CH3CH2SH on pristine TiC(100), coverage 0.82 × 10¹⁴ cm⁻², molecular state; rev-vdW-DF2 (remark: at best metastable, as a reacted form is lower in r2SCAN+rVV10); shortest bond from adsorbate S to surface Ti: 2.70 Å